Compound & Space group & Functional & Result \\
\hline
GdSbI6 & R3 & r2SCAN+rVV10 & sliding barrier ΔE_slide 1.27 meV/Å^2; sliding barrier ΔE_slide (larger value if there are two inequivalent gaps) 1.27 meV/Å^2 \\
UWC2 & Pnma & r²SCAN & net magnetization 0.00 μB per atom \\
LuBiO3 & R3c & r²SCAN & bulk modulus B_0 59 GPa \\
SiAsTe3 & R-3 & HSE & theoretical direct gap E_g^dir 1.15 eV; theoretical band gap in the presence of spin-orbit coupling 0.89 eV \\